Simulation summary

Compound; Space group; Method; Remark; Calculated VBM–CBM gap [eV]
ZnGeTeO6; P321; DD-r2SCANH with spin-orbit coupling; -; 3.77
Cd2Sn2AsP3; C2; r2SCAN+rVV10; -; 0.59
Li6BeO4; Pmmn; HSE06; -; 7.04
YAsO3; P21/c; HSE06; -; 5.14
AgBO2 (silver metaborate); Cc; HSE06; -; 2.77
thulium yttrium oxide (Tm3YO6); Pm; HSE06; 4f levels left out; 5.66
KNa3Ta4Si8O28; P1; HSE06; -; 6.00
Li5Sc4TiIr4TlSn5; I-4; r2SCANh; -; 1.48